According to ωB97X-D3(BJ), the encounter complex in the gas-phase protolytic reaction of Ta(CH3)3Cl2 with N2H4 yielding Ta(NH2NH)(CH3)2Cl2 and CH4 (singlet) has a Ta–C separation for the bond that undergoes scission in the reaction of 2.18 Å, a Ta–C Mayer BO (bond cleaved in the reaction) of 1.10, a H–N separation for the bond that undergoes scission in the reaction of 1.01 Å, a H–N Mayer BO (bond cleaved in the reaction) of 0.94, a d(Ta–N) for the bond formed by the reaction of 2.32 Å and a Mayer bond order (MBO) of the Ta–N bond created during the reaction of 0.75.